PBEsol predicts that LuAlH6 [R-3m] (at 4 GPa) (remark: doubtful) has a hole effective mass m_h* harmonically averaged over directions of 0.358 m_0.
LDA gives C10H10Cl6IN2P [C2/m, #12] (remark: doubtful) a hole effective mass m_h* harmonically averaged over directions of 1.954 m_0.